Task: estimate the TASK result for an O vacancy near the interface of HfSiO4 on Si(001) (0.4 Å into the amorphous HfSiO4 from interface 1, the upper (001) face of Si against HfSiO4) (remark: one site in one model; one charge is only metastable; a lower structure may be missing; the same calculation in HSE06 missed its lab check).
Answer: trap energy ET − EV for the +2/+1 transition, referenced to the Si valence band -0.41 eV and trap energy ET − EV for the +2/0 transition, referenced to the Si valence band -0.40 eV

Task: estimate the HISS result for N on Si's site with added H near the interface of Si4O5N2 on Si(001) (2.1 Å into the Si from interface 1) (remark: one site in one model; a metastable level in HSE06; the passivant doesn't stay bonded at the defect; includes a wider rearrangement of the stack; its depth differs with its charge; the same calculation in HSE06 missed its lab check).
Answer: trap energy ET − EV for the +2/+1 transition, referenced to the Si valence band 0.48 eV

Q: What does HSE06 give for interstitial oxygen near the interface between SiO2 and Si(111) (d = 2.9 Å into a-SiO2 (interface 1), coordination 1 O + 1 Si for charge 0 and 2 Si for charge -2) (remark: one site in one model; includes a wider rearrangement of the stack; this method missed its lab check)?
A: The trap energy ET − EV for the 0/-2 transition, referenced to the Si valence band is 0.12 eV, the CTL (0/-2) depth below the Si CBM is 1.00 eV, the trap energy ET − EV for the 0/-2 transition, with respect to the a-SiO2 valence band is 3.66 eV and the conduction band minimum of amorphous SiO2 minus the (0/-2) charge transition level is 3.81 eV.

Task: estimate the r2SCAN result for B on Si's site near the interface of HfO2 on Si(001) (0.0 Å into the amorphous HfO2 from interface 1, the upper (001) face of Si against HfO2) (remark: one site in one model; a metastable level in HSE06; the same calculation in HSE06 missed its lab check).
Answer: trap energy ET − EV for the 0/-1 transition, referenced to the Si valence band 0.23 eV